First-principles data

SiO2(101) (α-cristobalite, 4.9 single silanols/nm²), band of the N-C stretch of CH3 bonded to N (mixed with the N-C stretch of CH2 bonded to C and N; the higher in wavenumber of 2 such; one mode per cell) at the reacting site after the step O-H* + Hf(NEtMe)4 → O-Hf(NEtMe)3* + HNEtMe, 1.6 nm² supercell by rev-vdW-DF2 (remark: the product may have lower forms) => ⟨d⟩ of the stretching bonds 1.455 Å